AgInOS in P3m1; PBE+D3(BJ) (remark: doubtful); average band velocity magnitude at EF: 2.897 10⁵ m/s
TaN (tantalum nitride) in P63/mmc, keeping the ZrN lattice; r²SCAN (remark: doubtful); average band velocity magnitude at EF: 4.860 10⁵ m/s
ordered Al0.5Ga0.5 in P4/mmm, under 8 GPa; r²SCAN; average band velocity magnitude at EF: 16.18 10⁵ m/s
CoCuAl in I4mm; GGA-PBEsol; average band velocity magnitude at EF: 3.997 10⁵ m/s; isotropic shear modulus μ (Hill approximation): 80.26 GPa; VRH Young's modulus: 208.7 GPa; elastic stiffness constant C11: 238.2 GPa; elastic stiffness constant C12: 138.8 GPa; elastic stiffness constant C13: 151.8 GPa
ordered Hf0.5Zr0.5N in P-6m2, ε_[1-100] = +1%, uniaxial; GGA-PBE (remark: doubtful); average band velocity magnitude at EF: 4.587 10⁵ m/s
Au3Cd in Fm-3m; r²SCAN (remark: doubtful); average band velocity magnitude at EF: 14.60 10⁵ m/s
Nb2SiS in Imm2; PW91; average band velocity magnitude at EF: 3.175 10⁵ m/s
NiCu2Zn in P4/mmm, ε_[001] = +1.5%, uniaxial; GGA-PBEsol (remark: doubtful); average band velocity magnitude at EF: 6.153 10⁵ m/s